DFT results

formula, space group, theory, result
Sn₂Ag₂Ba, P4/nmm, r²SCAN, electron occupation of the 5p subshell per tin atom 3.3; E_F-referenced center of mass of the occupied Sn 5p partial DOS -2.22 eV
Mo₂ZrO₈, C2/m, r²SCAN+rVV10, electron occupation of the 4d subshell per zirconium atom 1.6; DOS-weighted average of E − E_VBM over occupied Zr 4d states -3.18 eV; electron occupation of the 4d subshell per molybdenum atom 3.4; DOS-weighted average of E − E_VBM over occupied Mo 4d states -3.78 eV; electron occupation of the 2p subshell per oxygen atom 4.7; DOS-weighted average of E − E_VBM over occupied O 2p states -2.05 eV
hexagonal GaPtMn, P6₃/mmc, r²SCAN, electron occupation of the 3d subshell per manganese atom 5.5; E_F-referenced center of mass of the occupied Mn 3d partial DOS -3.28 eV; electron occupation of the 5d subshell per platinum atom 9.0; E_F-referenced center of mass of the occupied Pt 5d partial DOS -3.88 eV; electron occupation of the 4s subshell per gallium atom 1.3; E_F-referenced center of mass of the occupied Ga 4s partial DOS -7.47 eV
PdY₈Ge₃Te₄, R3̄m, r²SCAN+rVV10, electron occupation of the 4d subshell per yttrium atom 2.0; E_F-referenced center of mass of the occupied Y 4d partial DOS -2.67 eV; electron occupation of the 4d subshell per palladium atom 9.3; E_F-referenced center of mass of the occupied Pd 4d partial DOS -3.49 eV; electron occupation of the 4s subshell per germanium atom 1.4; E_F-referenced center of mass of the occupied Ge 4s partial DOS -8.15 eV
PuAg₂Rb₂Se₄, C2/m, r²SCAN+rVV10, electron occupation of the 4p subshell per rubidium atom 6.0; DOS-weighted average of E − E_VBM over occupied Rb 4p states -11.02 eV; electron occupation of the 4d subshell per silver atom 9.8; DOS-weighted average of E − E_VBM over occupied Ag 4d states -3.76 eV; electron occupation of the 6d subshell per plutonium atom 2.4; electron occupation of the 5f subshell per plutonium atom 5.1
C9H5NO3, Pbcn, r²SCAN+rVV10, electron occupation of the 2p subshell per carbon atom 2.4; DOS-weighted average of E − E_VBM over occupied C 2p states -5.82 eV; electron occupation of the 1s subshell per hydrogen atom 0.6; DOS-weighted average of E − E_VBM over occupied H 1s states -6.62 eV; electron occupation of the 2p subshell per oxygen atom 4.6; DOS-weighted average of E − E_VBM over occupied O 2p states -4.12 eV
Ba₂H₃F₁₈AsB₂, P6₃/mmc, r²SCAN, electron occupation of the 4p subshell per arsenic atom 0.9; DOS-weighted average of E − E_VBM over occupied As 4p states -5.02 eV; electron occupation of the 1s subshell per hydrogen atom 0.3; DOS-weighted average of E − E_VBM over occupied H 1s states -5.24 eV; electron occupation of the 2p subshell per fluorine atom 5.6; DOS-weighted average of E − E_VBM over occupied F 2p states -1.88 eV
YbTlFr₂F₆, Fm3̄m, r²SCAN, electron occupation of the 6s subshell per thallium atom 1.8; DOS-weighted average of E − E_VBM over occupied Tl 6s states -2.48 eV; electron occupation of the 6p subshell per thallium atom 0.5; DOS-weighted average of E − E_VBM over occupied Tl 6p states -4.22 eV; electron occupation of the 5d subshell per ytterbium atom 1.1; DOS-weighted average of E − E_VBM over occupied Yb 5d states -3.90 eV
NiZnAs₂O₇, P2₁/c, r²SCAN+U, electron occupation of the 3d subshell per zinc atom 9.9; DOS-weighted average of E − E_VBM over occupied Zn 3d states -4.04 eV; electron occupation of the 3d subshell per nickel atom 8.2; DOS-weighted average of E − E_VBM over occupied Ni 3d states -2.39 eV; electron occupation of the 4s subshell per arsenic atom 0.5; DOS-weighted average of E − E_VBM over occupied As 4s states -9.19 eV
ZnNiCr4S8, F-43m, r²SCAN, electron occupation of the 3d subshell per zinc atom 10; DOS-weighted average of E − E_VBM over occupied Zn 3d states -7.07 eV; electron occupation of the 3d subshell per nickel atom 8.5; DOS-weighted average of E − E_VBM over occupied Ni 3d states -2.71 eV; electron occupation of the 3d subshell per chromium atom 4.7; DOS-weighted average of E − E_VBM over occupied Cr 3d states -2.44 eV
Ga₂RhY, Cmcm, r²SCAN, electron occupation of the 4d subshell per yttrium atom 2.0; E_F-referenced center of mass of the occupied Y 4d partial DOS -2.58 eV; electron occupation of the 4d subshell per rhodium atom 8.4; E_F-referenced center of mass of the occupied Rh 4d partial DOS -2.50 eV; electron occupation of the 4s subshell per gallium atom 1.1; E_F-referenced center of mass of the occupied Ga 4s partial DOS -6.74 eV
ZrTiSbP, P63mc, r²SCAN, electron occupation of the 4d subshell per zirconium atom 3.2; E_F-referenced center of mass of the occupied Zr 4d partial DOS -2.71 eV; electron occupation of the 3d subshell per titanium atom 3.0; E_F-referenced center of mass of the occupied Ti 3d partial DOS -2.20 eV; electron occupation of the 5s subshell per antimony atom 1.6; E_F-referenced center of mass of the occupied Sb 5s partial DOS -9.65 eV